DFT results

Task: estimate the PBEsol ΔSCF on r2SCAN+rVV10 geometries result for a surface O atom (bonded to 2 Zr, and to P of the adsorbate; 0.2 Å above the adsorbate-free surface's top heavy atom) beside reacted PCl3 (split into Cl2P (on O and Zr) and Cl (on Zr)) on clean (-111)-oriented monoclinic ZrO2 surface (at a coverage of 0.75/nm²) (remark: its lab check passed, but had no case like this; other products may be lower).
Answer: binding energy Eb of the oxygen 1s level with respect to the vacuum level of the surface without adsorbates (calibrated to one measured line) 537.30 eV and O 1s CLS relative to the substrate component 1.96 eV

Task: estimate the r2SCAN ΔSCF on r2SCAN+rVV10 geometries result for a surface O atom (bonded to 2 Hf, and to B of the adsorbate; 0.1 Å below the adsorbate-free surface's top heavy atom) beside intact adsorbed BCl3 on fluorinated monoclinic HfO2(001), with 7.6 bridging F per nm² (coverage 0.95 per nm²) (remark: its lab check passed, but had no case like this; one of several forms of this termination; the surface is metastable, as it has a lower form; partly dissociated, with a bond stretched by over 18%).
Answer: binding energy Eb of the oxygen 1s level with respect to the vacuum level of the surface without adsorbates (calibrated to one measured line) 537.20 eV, O 1s CLS relative to the substrate component 0.76 eV, O 1s XPS shift due to initial-state effects, measured from the substrate's own peak 0.17 eV and screening component of the substrate-referenced oxygen 1s binding-energy shift 0.59 eV

Q: What does HSE06 ΔSCF on r2SCAN+rVV10 geometries give for a surface O atom (bonded to Si, and to Sb of the adsorbate; 0.3 Å below the adsorbate-free surface's top heavy atom) beside the adsorbed product of the step O-H* + Sb(OEt)3 → O-Sb(OEt)2* + EtOH on α-cristobalite SiO2(101) with 4.9 single silanols per nm² (coverage 0.61 per nm²) (remark: its lab check passed, but had no case like this; the product may have lower forms; less sure, as electrons probably drifted into a level that the hole pulls down)?
A: The binding energy Eb of the oxygen 1s level with respect to the vacuum level of the surface without adsorbates (calibrated to one measured line) is 536.97 eV and the O 1s CLS relative to the substrate component is -0.98 eV.

Q: What does PBEsol ΔSCF on r2SCAN+rVV10 geometries give for an O atom (in C8H21HfO4; bonded to H, C and Hf) of reacted Hf(OEt)4 (turned into C8H21HfO4 (with H from the slab, on Ru)) on Ru(0001) with 1 ML of H in fcc sites (at a coverage of 0.63/nm²) (remark: its lab check passed, but had no case like this; other products may be lower)?
A: The O 1s core-level binding energy relative to EF (calibrated against one experimental peak) is 533.22 eV.

Q: What does HSE06 ΔSCF on r2SCAN+rVV10 geometries give for a surface O atom (bonded to 2 H and 2 La; donating 2 H bonds to O; 0.3 Å above the adsorbate-free surface's top heavy atom) beside intact adsorbed hexafluoroacetylacetone (enol) on hydroxylated hexagonal La2O3(0001), with 10.0 OH per nm² (coverage 0.83 per nm²) (remark: its lab check passed, but had no case like this; one of several forms of this termination; the surface is metastable, as it has a lower form; a bond of the surface opens; a little less sure, as it converged slowly)?
A: The binding energy Eb of the oxygen 1s level with respect to the vacuum level of the surface without adsorbates (calibrated to one measured line) is 536.58 eV.

Task: estimate the r2SCAN ΔSCF on r2SCAN+rVV10 geometries result for an O atom (in a molecule with no bond to the surface; bonded to C and Si; one of 4 alike) of intact adsorbed Si(OEt)4 on surface-hydroxylated (0001) α-Al2O3 (areal density of bridging OH = 15.3 nm⁻²) (at a coverage of 0.73/nm²) (remark: its lab check passed, but had no case like this).
Answer: binding energy Eb of the oxygen 1s level with respect to the vacuum level of the surface without adsorbates (calibrated to one measured line) 537.03 eV, O 1s CLS relative to the substrate component 2.79 eV, O 1s XPS shift due to initial-state effects, measured from the substrate's own peak 2.09 eV and screening component of the substrate-referenced oxygen 1s binding-energy shift 0.70 eV

Q: What does PBEsol ΔSCF on r2SCAN+rVV10 geometries give for an O atom (bonded to 2 Si of the surface; one of 2 alike) of reacted RuO4 (split into O2Ru (on Si) and 2 × O (on Si)) on F-terminated Si(100)-(2×1) (one F per dimer atom) (at a coverage of 0.85/nm²) (remark: its lab check passed, but had no case like this; other products may be lower)?
A: The binding energy Eb of the oxygen 1s level with respect to the vacuum level of the surface without adsorbates (calibrated to one measured line) is 537.76 eV.

Task: estimate the r2SCAN ΔSCF on r2SCAN+rVV10 geometries result for a surface O atom (bonded to H and Ga, and to Al of the adsorbate; 0.1 Å below the adsorbate-free surface's top heavy atom; one of 2 alike) beside the adsorbed product of the step O-H* + AlCl3 → O-AlCl2* + HCl on hydroxyl-covered β-Ga2O3(010) slab with 5.8 terminal and 5.8 bridging OH per nm² of surface (at a coverage of 0.73/nm²) (remark: its lab check passed, but had no case like this; the product may have lower forms).
Answer: binding energy Eb of the oxygen 1s level with respect to the vacuum level of the surface without adsorbates (calibrated to one measured line) 537.62 eV, O 1s CLS relative to the substrate component 1.88 eV, O 1s XPS shift due to initial-state effects, measured from the substrate's own peak 0.70 eV and screening component of the substrate-referenced oxygen 1s binding-energy shift 1.18 eV

Q: What does PBEsol ΔSCF on r2SCAN+rVV10 geometries give for a surface O atom (bonded to H and 3 In; 0.1 Å above the adsorbate-free surface's top heavy atom) beside reacted HBr (split into Br (on In) and H (on O)) on clean In2O3(111) (bixbyite, space group Ia-3) (at a coverage of 0.56/nm²) (remark: its lab check passed, but had no case like this; other products may be lower)?
A: The binding energy Eb of the oxygen 1s level with respect to the vacuum level of the surface without adsorbates (calibrated to one measured line) is 537.06 eV and the O 1s CLS relative to the substrate component is 1.96 eV.

Q: What does PBEsol ΔSCF on r2SCAN+rVV10 geometries give for an O atom (in CH3O; bonded to C, and to C of the surface) of reacted MeOH (split into CH3O (on C) and H (on C)) on clean diamond C(100)(2×1), symmetric-dimer reconstruction (at a coverage of 0.99/nm²) (remark: other products may be lower)?
A: The binding energy Eb of the oxygen 1s level with respect to the vacuum level of the surface without adsorbates (calibrated to one measured line) is 538.20 eV.

Task: estimate the r2SCAN ΔSCF on r2SCAN+rVV10 geometries result for an O atom (in CH3O; bonded to C, and to 2 Y of the surface) of reacted MeOH (split into CH3O (on Y) and H (on O)) on clean Y2O3(111) (bixbyite, space group Ia-3) (at a coverage of 0.52/nm²) (remark: its lab check passed, but had no case like this; other products may be lower).
Answer: binding energy Eb of the oxygen 1s level with respect to the vacuum level of the surface without adsorbates (calibrated to one measured line) 535.61 eV, O 1s CLS relative to the substrate component 1.80 eV, O 1s XPS shift due to initial-state effects, measured from the substrate's own peak 0.76 eV and screening component of the substrate-referenced oxygen 1s binding-energy shift 1.04 eV

Task: estimate the HSE06 ΔSCF on r2SCAN+rVV10 geometries result for an O atom (bonded to H and C; donating an H bond to F) of intact adsorbed acetic acid on fluorinated anatase TiO2(101) bearing F at 5.2 terminal and 5.2 bridging sites per nm² (at a coverage of 0.86/nm²) (remark: its lab check passed, but had no case like this).
Answer: binding energy Eb of the oxygen 1s level with respect to the vacuum level of the surface without adsorbates (calibrated to one measured line) 540.73 eV and O 1s CLS relative to the substrate component 3.20 eV

Task: estimate the r2SCAN ΔSCF result for an O atom (bonded to 3 Al at 1.82 to 1.88 Å; 2.8 Å from the defect's centre; 3.3 Å into the amorphous Al2O3 from the electrode's outer plane) at interstitial O (1.3 Å outside the electrode's outer plane) in a stack of W(110)/a-Al2O3/W(110) MIM structure with 6.2 added oxygen atoms per nm² (remark: atoms' shifts narrowly missed their lab check; one small model of the interface; the stack has a lower, rebuilt form; the oxide's binding energies are probably too high).
Answer: Fermi-level-referenced O 1s binding energy (calibrated with one measured line) 531.64 eV

Q: What does r2SCAN ΔSCF on r2SCAN+rVV10 geometries give for a surface O atom (bonded to Zn, and to Si of the adsorbate; 1.3 Å above the adsorbate-free surface's top heavy atom) beside the adsorbed product of the step SiH3* → SiH2* + H* (earlier: SiH3(NiPr2) dissociates at its bond to NiPr2) on clean wurtzite ZnO(10-10) (at a coverage of 0.75/nm²) (remark: its lab check passed, but had no case like this; the product may have lower forms)?
A: The binding energy Eb of the oxygen 1s level with respect to the vacuum level of the surface without adsorbates (calibrated to one measured line) is 535.38 eV, the O 1s CLS relative to the substrate component is -0.09 eV, the O 1s XPS shift due to initial-state effects, measured from the substrate's own peak is -0.90 eV and the screening component of the substrate-referenced oxygen 1s binding-energy shift is 0.81 eV.

Q: What does PBEsol ΔSCF on r2SCAN+rVV10 geometries give for a surface O atom (bonded to Ge, and to Sn of the adsorbate; level with the adsorbate-free surface's top heavy atom) beside the adsorbed product of the step O-H* + Sn(NMe2)4 → O-Sn(NMe2)3* + HNMe2 on Ge(100)-(2×1) slab with one OH at the same end of every dimer in a row and one H at the opposite end (at a coverage of 0.78/nm²) (remark: its lab check passed, but had no case like this; the product may have lower forms)?
A: The binding energy Eb of the oxygen 1s level with respect to the vacuum level of the surface without adsorbates (calibrated to one measured line) is 534.98 eV.

Q: What does LAK ΔSCF on r2SCAN geometries give for an added O atom (bonded to 5 Ti at 2.08 to 2.24 Å; in the electrode's outer plane against the amorphous HfO2) at O on N's site (in the electrode's outer plane against the amorphous HfO2) in a stack of metal-insulator-metal stack of amorphous HfO2 and amorphous SiO2 with TiN(001) electrodes (oxygen excess of 1.7 nm⁻²) (remark: atoms' shifts narrowly missed their lab check; one small model of the interface; the stack has a lower, rebuilt form; the oxide's binding energies are probably too high)?
A: The Fermi-level-referenced O 1s binding energy (calibrated with one measured line) is 530.78 eV.

Q: What does r2SCAN ΔSCF give for an O atom (bonded to 3 Al at 1.76 to 1.83 Å; 2.5 Å from the defect's centre; 3.3 Å into the amorphous Al2O3 from the electrode's outer plane) at an O vacancy (3.7 Å into the amorphous Al2O3 from the electrode's outer plane) in a stack of amorphous Al2O3 between Mo(110) electrodes with 6.2 more O per nm² (remark: atoms' shifts narrowly missed their lab check; one small model of the interface; the stack has a lower, rebuilt form; the oxide's binding energies are probably too high)?
A: The Fermi-level-referenced O 1s binding energy (calibrated with one measured line) is 532.11 eV.

Q: What does RPBE ΔSCF on r2SCAN+rVV10 geometries give for an O atom (in C11H10Co2O5; bonded to C, and to Mo of the surface; one of 2 alike) of the adsorbed product of the step CCTBA → CO* + C11H10Co2O5* (CCTBA dissociates at its Co-C bond) on Mo(110) (clean surface) (at a coverage of 0.89/nm²) (remark: its lab check passed, but had no case like this; the product may have lower forms)?
A: The O 1s core-level binding energy relative to EF (calibrated against one experimental peak) is 530.91 eV.

Task: estimate the r2SCAN ΔSCF on r2SCAN+rVV10 geometries result for an O atom (bonded to C, and to Ti of the surface) of intact adsorbed COS on pristine TiN(100) (at a coverage of 0.86/nm²) (remark: its lab check passed, but had no case like this).
Answer: O 1s core-level binding energy relative to EF (calibrated against one experimental peak) 531.31 eV

Q: What does HSE06 ΔSCF on r2SCAN+rVV10 geometries give for a surface O atom (bonded to 2 H and Al; donating an H bond to F, donating an H bond to O; level with the adsorbate-free surface's top heavy atom) beside reacted HF (split into F (with no bond to the surface) and H (on O)) on AlN(0001) with H2O adsorbed on a quarter of the first-layer Al atoms and OH on all the others (at a coverage of 1.00/nm²) (remark: its lab check passed, but had no case like this; the slab has an unscreened polarization field; the surface is metastable, as it has a lower form; the slab's own field lowers the top's lines by roughly 0.55 eV against the substrate's; other products may be lower)?
A: The binding energy Eb of the oxygen 1s level with respect to the vacuum level of the surface without adsorbates (calibrated to one measured line) is 537.64 eV.

Q: What does PBEsol ΔSCF on r2SCAN+rVV10 geometries give for a surface O atom (bonded to 2 H and Ta; donating an H bond to O; 2.3 Å below the adsorbate-free surface's top heavy atom) beside the adsorbed product of the step O-Zr(C5H5)(NMe2)2* + H2O → O-Zr(C5H5)(NMe2)(OH)* + HNMe2 (earlier: ZrCp(NMe2)3 binds at O-H and loses NMe2 as HNMe2) on a-Ta2O5 (4.7 OH/nm²) (at a coverage of 0.79/nm²) (remark: its lab check passed, but had no case like this; one small patch, and a learned potential made the glass; the surface is metastable, as it has a lower form; the product may have lower forms)?
A: The binding energy Eb of the oxygen 1s level with respect to the vacuum level of the surface without adsorbates (calibrated to one measured line) is 538.63 eV and the O 1s CLS relative to the substrate component is 3.29 eV.

Q: What does PBEsol ΔSCF on r2SCAN+rVV10 geometries give for a surface O atom (bonded to 3 Cu, and to Al of the adsorbate; 0.4 Å below the adsorbate-free surface's top heavy atom) beside reacted AlMe2Cl (split into CH3AlCl (on Cu and O) and CH3O (with O from the slab, with no bond to the surface)) on pristine Cu2O(111) (at a coverage of 0.81/nm²) (remark: its lab check passed, but had no case like this; another termination may be more stable; the surface is metastable, as it has a lower form; other products may be lower)?
A: The binding energy Eb of the oxygen 1s level with respect to the vacuum level of the surface without adsorbates (calibrated to one measured line) is 536.46 eV and the O 1s CLS relative to the substrate component is 0.45 eV.